Computed values

a mean-field microkinetic model on optB88-vdW//rev-vdW-DF2 (worse than guessing on published processes) gives thermal ALD of Mo on Mo(110) using MoO2Br2 and CO (doses: 10 Pa for 2 s then 100 Pa for 10 s, with 5 s purges) (remark: this model missed its lab check; saturation is unsure, as dense layers rebuild the surface; no growth of Mo, with solid C favoured; that may be false, as this functional puts deposition too far uphill; not yet steady) a net Mo atom uptake per ALD cycle at 300 °C of 0.00 atoms/nm² and a net Mo atom uptake per ALD cycle at 400 °C of 0.025 atoms/nm².